DFT results

Formula & Symmetry & System & Functional & Result \\
\hline
Mg₂Au₄Sn & C2/m, no. 12 & - & AM05 & density of states within about 0.4 eV of the Fermi energy 0.305 states/eV per atom \\
K₂Pb₂O₃ & I2₁3, no. 199 & Pb-site Bi, site fraction 1/8 & r²SCAN & calculated gap between the highest occupied and lowest unoccupied levels 0.000 eV \\
GdScO₃ (010) surface & P2₁/m, no. 11 & thickness t = 7.7 Å & r²SCAN & surface energy σ 1.19 J m-2 \\
Sn₄Ge₉Si₃ & P1, no. 1 & Ge-site In (site 7 of 9), site fraction 1/18 & PET-OMat-S (machine-learned potential) & substitutional energy 0.61 eV \\